DFT results

We ran HSE06 ΔSCF on r2SCAN geometries on a Ga atom (neighbours O at 1.81, 1.89 and 1.90 Å; H at 1.62 Å; nearest metal Ga at 2.98 Å; 1.62 Å from the defect) at an O vacancy holding one H (charge +1; as H on metal; the missing O was bonded to 1 Ga and 3 Zn; nearest metals Ga at 1.8 Å, Zn at 2.3 Å, Zn at 2.4 Å, Zn at 2.5 Å and Zn at 3.6 Å) in a-Ga-Zn-O (cation ratio Ga:Zn = 1:2) (remark: not checked against measurements; a learned potential made the glass; without the cell's charged background, about 0.2 eV higher per unit of positive charge) and found that its gallium 2p core-level binding energy minus its mean value in the film without defects is 0.38 eV.

We ran r2SCAN ΔSCF on a Ga atom (with a share of the trapped electrons; neighbours O at 1.86, 1.91 and 1.93 Å; nearest metal Ga at 2.54 Å; 3.04 Å from the defect) at interstitial H (charge -1; as a hydroxyl; nearest metals Ga at 2.3 Å, Ga at 2.3 Å, Zn at 3.0 Å, Ga at 3.0 Å and Ga at 3.1 Å) in amorphous Ga-Zn oxide (Ga:Zn = 5:1) (remark: not checked against measurements; a learned potential made the glass; the structure isn't a minimum in HSE06; metals trap two of the electrons; without the cell's charged background, about 0.2 eV higher per unit of positive charge) and found that its gallium 2p core-level binding energy minus its mean value in the film without defects is -0.54 eV.